Simulation summary

| compound | space group | case | theory | remark | result | experimental value |
|---|---|---|---|---|---|---|
| trigonal ordered BeHg$_{0.5}$Zn$_{0.5}$Se$_{2}$ | P3m1, no. 156 | - | GGA-PBEsol | - | elastic constant C$_{13}$ 40.29 GPa; elastic constant C$_{33}$ 152.8 GPa; elastic constant C$_{44}$ 22.38 GPa; ν$_{H}$ 0.309; aggregate compressional wave velocity V$_{P}$ 4.140 km s⁻¹; v$_{t}$ (polycrystal) 2.175 km s⁻¹ | - |
| orthorhombic carborundum (SiC) | Pnnm, no. 58 | - | r2SCAN50 | - | theoretical band gap E$_{g}$ 3.53 eV | SiC (4H, P63mc): band gap 3.23 eV (300 K) |
| L12 MnPt$_{3}$ | Pm$\bar{3}$m, no. 221 | +0.8% (110) biaxial strain | PBEsol+SOC | - | mean density of states in a window of roughly ±0.2 eV centred on E$_{F}$ 0.865 states/eV per atom; largest single-site spin moment (m$_{max}$) 3.716 μ_B; max. abs. orbital moment on a single atom 0.017 μ_B | unstrained MnPt3 (Cu3Au type, Pm-3m): ordered moment 3.6 μB (for Mn, 77 K, neutron diffraction and magnetization) |
| tetragonal ZrNbN$_{2}$ | P4/mmm, no. 123 | +2.25% shear deformation between [110] and [001] | optB88-vdW | - | softest optical mode frequency at q = 0 (negative if unstable) 151.3 cm⁻¹ | - |
| monoclinic ordered Mg$_{0.5}$Zn$_{0.5}$Se$_{0.5}$Te$_{0.5}$ | Cc, no. 9 | - | GGA-PBEsol | - | effective mass of electrons 0.13 m₀ | - |
| Au2CdCe | Fm-3m | - | rev-vdW-DF2 | - | magnetization M 0.15 μB per atom | - |
| orthorhombic GaB$_{3}$Sb$_{3}$As | Pmm2, no. 25 | - | GGA-PBEsol | - | V/N 19.0 Å^3/atom | - |
| orthorhombic B$_{5}$P$_{4}$Sb | Imm2, no. 44 | - | r²SCAN | without LO-TO splitting | top zone-centre optical mode 798 cm⁻¹ | - |